r2SCAN+rVV10 with PBEsol's Born charges and ε∞ predicts that a rutile TiO₂/HfO₂ (100) superlattice (2 and 2 cation planes in turn, stress-free, space group Pc, the ideal rutile cell's axes, single domain at 0 K and fixed strain) (remark: this method missed its lab check; the cell is polar, so this may be a frozen ferroelectric's response; undoped rutile TiO2 comes out much too soft) has a directionally averaged static relative permittivity εr of 38.5, an out-of-plane static dielectric constant of 36.5, a static dielectric constant ε0 in the a direction of 36.5, a static κ along the b axis of 41.7 and a c-axis static dielectric constant of 37.2.